| compound | space group | system | theory | remark | result |
|---|---|---|---|---|---|
| ordered ZrSb0.5P0.5 | P6_3/mmc | (11-20) surface, slab thickness = 7.6 Å | DFT-r2SCAN | - | mean distance to the nearest neighbour 2.621 Å; distance between the film's outermost nuclei 6.224 Å; shortest distance between two atoms 2.505 Å |
| Ag2SiTe3 | P2_1/c | (010) surface, slab thickness = 10.9 Å | DFT-PBEsol | - | mean distance to the nearest neighbour 2.569 Å; distance between the film's outermost nuclei 9.849 Å; shortest distance between two atoms 2.468 Å |
| PtPd3Cu3 | R-3 | - | EAM (force field) | - | shear modulus (Hill average) 48.14 GPa; Young's modulus (Hill average) 130.5 GPa; elastic constant C11 237.7 GPa; elastic constant C12 119.6 GPa; elastic constant C13 98.78 GPa; elastic constant C33 248.4 GPa |
| Zr2O | P312 | V_O^× (site 1 of 5), zirconium-rich, 36 atoms/cell | DFT-r2SCAN | - | defect formation energy -0.4 eV |
| Po (polonium) | Pm-3m | (001) surface, slab thickness = 9.9 Å | r²SCAN+SOC | - | density of states within about 0.2 eV of the Fermi level 0.724 states/eV per atom |
| CoNi5Cu4 | P4/mmm | (110) surface, slab thickness = 7.0 Å | MACE-MPA-0 (machine-learned potential) | - | surface energy 2.0 J/m2 |
| RuB (ruthenium monoboride) | - | (11-20) slab, thickness t ≈ 7 Å | MS1 | - | density of states within about 0.2 eV of the Fermi level 0.424 states/eV per atom |
| CaMg2AsP | Cmmm | - | TPSS | - | volume 22 Å³/atom |
| Ca4Zn2Al | R-3m | (10-11) surface, 8.7 Å film | rMS-RPBEl | doubtful: it includes the strain energy of another functional's geometry | surface energy 0.5 J/m2 |
| NbCuSe2 | P6_3mc | (11-20) surface, slab thickness = 8.8 Å | DFT-HSE06 | - | calculated band gap 0.4 eV |
| BaIrGeO6 | P312 | - | MACE-MPA-0 (machine-learned potential) | not the ground state | volume 15 Å³/atom |
| Sb6S4Se2Te3 | Cm | - | PET-MAD-S 1.6+D3(BJ) (machine-learned potential) | - | lowest optical phonon at the zone centre (negative if imaginary) 27.81 cm⁻¹ |
| Zn6S5Se | P31m | V_Zn^× (site 1 of 3), 36-atom supercell, elemental reference states | MACE-MPA-0 (machine-learned potential) | - | defect formation energy 3.1 eV |
| ordered CdSe0.5Te0.5 | Pm | V_Cd^× (site 4 of 6), 24-atom supercell, elemental reference states | DFT-PBEsol | - | defect formation energy 2.8 eV |
| Y4CuZn2Ga | R-3m | (11-20) surface, slab thickness = 4.9 Å | MACE-MPA-0 (machine-learned potential) | - | surface energy 0.9 J/m2 |
| CuGe2As3 | Imm2 | (010) surface, slab thickness = 5.9 Å | r²SCAN-L | doubtful: it includes the strain energy of another functional's geometry | surface energy 0.6 J/m2 |